Simulation summary

r2SCAN gives a neutral S-on-Se antisite in TiMoS2Se2 (P-6m2) (24-atom cell) (remark: doubtful) a density of electronic states g(E) within roughly 0.4 eV on either side of the Fermi level of 0.324 states/eV per atom. PBE gives a neutral titanium-on-phosphorus antisite defect (TiP) (site 1 of 2) in Ti2P (#189) (simulation box of 27 atoms) a density of electronic states g(E) within roughly 0.4 eV on either side of the Fermi level of 0.841 states/eV per atom. PBE predicts that a neutral lithium-on-titanium antisite defect (LiTi) in Ti2LiO4 (#141) (simulation box of 28 atoms) has a density of electronic states g(E) within roughly 0.4 eV on either side of the Fermi level of 0.161 states/eV per atom. LDA gives NiCoSi4 (#59) a density of electronic states g(E) within roughly 0.4 eV on either side of the Fermi level of 0.192 states/eV per atom. PBE gives W2NbTaSe8 (#25) a density of electronic states g(E) within roughly 0.4 eV on either side of the Fermi level of 0.377 states/eV per atom. PBEsol gives Si4C3Ge (#38) a density of electronic states g(E) within roughly 0.4 eV on either side of the Fermi level of 0.111 states/eV per atom. r2SCAN predicts that a neutral vacant osmium site (VOs) in Os4RbCsO12 (#119) (simulation box of 36 atoms) has a density of electronic states g(E) within roughly 0.4 eV on either side of the Fermi level of 0.397 states/eV per atom. PBE gives a neutral tungsten-on-zirconium antisite defect (WZr) in W2Zr (#141) ((001)-oriented, in-plane biaxial strain of -2.4%, supercell size 24 atoms) a density of electronic states g(E) within roughly 0.4 eV on either side of the Fermi level of 0.503 states/eV per atom. LAK predicts that N substituting for C (site 1 of 4) in HfSi5C4Ge2 (Pmm2) (12.5% N) (remark: doubtful: the cells may differ in a second way, such as a distortion that only some of them made, so their differences needn't come from the stated change) has a density of electronic states g(E) within roughly 0.4 eV on either side of the Fermi level of 0.182 states/eV per atom. PBEsol gives a neutral molybdenum-on-iridium antisite defect (MoIr) in PtIrMo6 (#200) (simulation box of 32 atoms) a density of electronic states g(E) within roughly 0.4 eV on either side of the Fermi level of 0.999 states/eV per atom. MS2 gives Pb substituting for Bi (site 1 of 3) in PtBi2 (P31m) (16.7% Pb) a density of electronic states g(E) within roughly 0.4 eV on either side of the Fermi level of 0.412 states/eV per atom. PBE predicts that Fe2CdBa3O6 (#12) (remark: doubtful) has a density of electronic states g(E) within roughly 0.4 eV on either side of the Fermi level of 0.323 states/eV per atom and a DOS spin polarization near EF of -47.15 %.